Calculated properties

At the r2SCAN + T-matrix and Boltzmann transport level, Co replacing Si in 4H-SiC (#186) (4H polytype, hexagonal silicon site, q = -2, 3 unpaired spins, without phonon-carrier scattering, defect density 1e20 cm⁻³) (remark: this method missed its lab check on dopants that give free carriers; leaves out scattering by the defect's spin or reorientation) shows an average phonon-defect scattering rate at 2 THz due to the mass difference only of 0.094 ns⁻¹, an average phonon-defect scattering rate at 3 THz due to the mass difference only of 0.56 ns⁻¹, an average phonon-defect scattering rate at 4 THz due to the mass difference only of 2.3 ns⁻¹, an average phonon-defect scattering rate at 6 THz due to the mass difference only of 30 ns⁻¹, an average phonon-defect scattering rate at 8 THz due to the mass difference only of 120 ns⁻¹ and an average phonon-defect scattering rate at 12 THz due to the mass difference only of 49 ns⁻¹.
At the PBEsol (partly with r2SCAN force constants) + T-matrix and Boltzmann transport level, Sb on In's site in bixbyite In2O3 (Ia-3) (S6-symmetric In site, charge +2, no free-carrier scattering, 1e20 defects/cm³) (remark: the same calculation in r2SCAN missed its lab check on dopants that give free carriers) shows an average phonon-defect scattering rate at 0.5 THz due to the mass difference only of 6.3e-05 ns⁻¹, an average phonon-defect scattering rate at 1 THz due to the mass difference only of 0.0010 ns⁻¹, an average phonon-defect scattering rate at 1.5 THz due to the mass difference only of 0.0061 ns⁻¹, an average phonon-defect scattering rate at 2 THz due to the mass difference only of 0.026 ns⁻¹, an average phonon-defect scattering rate at 3 THz due to the mass difference only of 0.51 ns⁻¹ and an average phonon-defect scattering rate at 4 THz due to the mass difference only of 0.41 ns⁻¹.
At the HSE06 (partly with r2SCAN force constants) + T-matrix and Boltzmann transport level, Se replacing Ge in zinc-blende GeSi (modeled as ordered, q = +2 defects at 1E20/cm³, no phonon scattering by electrons or holes) (remark: the same calculation in r2SCAN missed its lab check on dopants that give free carriers; from a small supercell, whose images affect the defect strongly; the real, disordered material conducts heat much less well) shows an average phonon-defect scattering rate at 0.5 THz due to the mass difference only of 7.2e-05 ns⁻¹, an average phonon-defect scattering rate at 1 THz due to the mass difference only of 0.0013 ns⁻¹, an average phonon-defect scattering rate at 1.5 THz due to the mass difference only of 0.0077 ns⁻¹, an average phonon-defect scattering rate at 2 THz due to the mass difference only of 0.035 ns⁻¹, an average phonon-defect scattering rate at 3 THz due to the mass difference only of 0.58 ns⁻¹ and an average phonon-defect scattering rate at 4 THz due to the mass difference only of 0.71 ns⁻¹.
According to PBEsol (partly with r2SCAN force constants) + T-matrix and Boltzmann transport, F on O's site in monoclinic HfO2 (P21/c) (threefold O site, charge -1, no free-carrier scattering, 1e20 defects/cm³) (remark: the same calculation in r2SCAN missed its lab check on dopants that give free carriers; the change in the bonds probably reaches beyond the atoms calculated; the host's anharmonic force constants fit less well than usual; sensitive to a small gap between the defect's levels) has an average phonon-defect scattering rate at 1.5 THz due to the mass difference only of 0.00037 ns⁻¹, an average phonon-defect scattering rate at 2 THz due to the mass difference only of 0.0011 ns⁻¹, an average phonon-defect scattering rate at 3 THz due to the mass difference only of 0.0074 ns⁻¹, an average phonon-defect scattering rate at 4 THz due to the mass difference only of 0.057 ns⁻¹, an average phonon-defect scattering rate at 6 THz due to the mass difference only of 0.86 ns⁻¹ and an average phonon-defect scattering rate at 8 THz due to the mass difference only of 8.8 ns⁻¹.
According to PBEsol (partly with r2SCAN force constants) + T-matrix and Boltzmann transport, Ca replacing Al in wurtzite AlN (#186) (defect charge -1, concentration 1e20 cm⁻³, carrier-phonon scattering not included) (remark: the same calculation in r2SCAN missed its lab check on dopants that give free carriers) has an average phonon-defect scattering rate at 2 THz due to the mass difference only of 0.033 ns⁻¹, an average phonon-defect scattering rate at 3 THz due to the mass difference only of 0.19 ns⁻¹, an average phonon-defect scattering rate at 4 THz due to the mass difference only of 0.72 ns⁻¹, an average phonon-defect scattering rate at 6 THz due to the mass difference only of 8.3 ns⁻¹, an average phonon-defect scattering rate at 8 THz due to the mass difference only of 19 ns⁻¹ and an average phonon-defect scattering rate at 12 THz due to the mass difference only of 17 ns⁻¹.
At the HSE06 (partly with r2SCAN force constants) + T-matrix and Boltzmann transport level, As replacing O in alpha-Ga2O3 (#167) (defect charge -1, concentration 1e20 cm⁻³, carrier-phonon scattering not included) (remark: the same calculation in r2SCAN missed its lab check on dopants that give free carriers) shows an average phonon-defect scattering rate at 1.5 THz due to the mass difference only of 0.18 ns⁻¹, an average phonon-defect scattering rate at 2 THz due to the mass difference only of 0.62 ns⁻¹, an average phonon-defect scattering rate at 3 THz due to the mass difference only of 4.1 ns⁻¹, an average phonon-defect scattering rate at 4 THz due to the mass difference only of 9.6 ns⁻¹, an average phonon-defect scattering rate at 6 THz due to the mass difference only of 16 ns⁻¹ and an average phonon-defect scattering rate at 8 THz due to the mass difference only of 18 ns⁻¹.
According to r2SCAN + T-matrix and Boltzmann transport, As replacing O in α-Al2O3 (#167) (defect charge -1, concentration 1e20 cm⁻³, carrier-phonon scattering not included) (remark: this method missed its lab check on dopants that give free carriers) has an average phonon-defect scattering rate at 2 THz due to the mass difference only of 0.39 ns⁻¹, an average phonon-defect scattering rate at 3 THz due to the mass difference only of 2.7 ns⁻¹, an average phonon-defect scattering rate at 4 THz due to the mass difference only of 14 ns⁻¹, an average phonon-defect scattering rate at 6 THz due to the mass difference only of 130 ns⁻¹, an average phonon-defect scattering rate at 8 THz due to the mass difference only of 70 ns⁻¹ and an average phonon-defect scattering rate at 12 THz due to the mass difference only of 30 ns⁻¹.
At the r2SCAN + T-matrix and Boltzmann transport level, Mg replacing In in w-InN (defect charge -1, concentration 1e20 cm⁻³, carrier-phonon scattering not included) (remark: this method missed its lab check on dopants that give free carriers) shows an average phonon-defect scattering rate at 0.5 THz due to the mass difference only of 0.012 ns⁻¹, an average phonon-defect scattering rate at 1 THz due to the mass difference only of 0.18 ns⁻¹, an average phonon-defect scattering rate at 1.5 THz due to the mass difference only of 0.85 ns⁻¹, an average phonon-defect scattering rate at 2 THz due to the mass difference only of 2.5 ns⁻¹, an average phonon-defect scattering rate at 3 THz due to the mass difference only of 20 ns⁻¹ and an average phonon-defect scattering rate at 4 THz due to the mass difference only of 49 ns⁻¹.
According to HSE06 (partly with r2SCAN force constants) + T-matrix and Boltzmann transport, Zr on In's site in ZnInGaO4 (R3m) (ordered model, charge +1, no free-carrier scattering, 1e20 defects/cm³) (remark: the same calculation in r2SCAN missed its lab check on dopants that give free carriers; the change in the bonds probably reaches beyond the atoms calculated; the real, disordered material conducts heat much less well) has an average phonon-defect scattering rate at 0.5 THz due to the mass difference only of 0.00061 ns⁻¹, an average phonon-defect scattering rate at 1 THz due to the mass difference only of 0.0095 ns⁻¹, an average phonon-defect scattering rate at 1.5 THz due to the mass difference only of 0.053 ns⁻¹, an average phonon-defect scattering rate at 2 THz due to the mass difference only of 0.16 ns⁻¹, an average phonon-defect scattering rate at 3 THz due to the mass difference only of 10 ns⁻¹ and an average phonon-defect scattering rate at 4 THz due to the mass difference only of 3.7 ns⁻¹.
According to r2SCAN + T-matrix and Boltzmann transport, a substitutional Se atom in diamond (C) (defect charge +2, concentration 1e20 cm⁻³, carrier-phonon scattering not included) (remark: this method missed its lab check on dopants that give free carriers) has an average phonon-defect scattering rate at 4 THz due to the mass difference only of 1.9 ns⁻¹, an average phonon-defect scattering rate at 6 THz due to the mass difference only of 18 ns⁻¹, an average phonon-defect scattering rate at 8 THz due to the mass difference only of 200 ns⁻¹, an average phonon-defect scattering rate at 12 THz due to the mass difference only of 200 ns⁻¹, an average phonon-defect scattering rate at 16 THz due to the mass difference only of 71 ns⁻¹ and an average phonon-defect scattering rate at 24 THz due to the mass difference only of 75 ns⁻¹.